Simulation summary

Q: What does r2SCAN+rVV10 give for AlSeBr7 (Pc, No. 7)?
A: The modulus of rigidity is 4.5 GPa, the Young's modulus is 12.0 GPa, the Poisson coefficient is 0.33, the theoretical density is 3.67 g/cm^3, the modulus of hydrostatic compression is 11.3 GPa and the elastic anisotropy index Aᵁ is 1.7.

Q: What does r2SCAN give for YCuGa5 (P4/mmm)?
A: The reflectivity at 450 nm is 70 %, the reflectivity at 550 nm is 69 %, the reflectivity at 633 nm is 67 % and the reflectivity at 650 nm is 67 %.

Q: What does r2SCAN give for CoFeAlSe4 (P4122, No. 91)?
A: The selenium 4p band centre (filled states only, valence band top at zero) is -3.50 eV.

Task: estimate the r2SCAN result for Pd5Au4Al4 (I4/m).
Answer: interband part of Im ε(ω) at a photon energy of 3 eV 10 and interband part of Im ε(ω) at a photon energy of 5 eV 6.0